formula	symmetry	case	method	remark	surface energy [J/m²]
TiMo	Cmmm	(010) surface, 11.7 Å film	PBE+D2	doubtful: it includes the strain energy of another functional's geometry	2.74
α-quartz GeO₂ (0001) surface	-	7.6 Å thick film	RPBE	doubtful: it includes the strain energy of another functional's geometry	0.89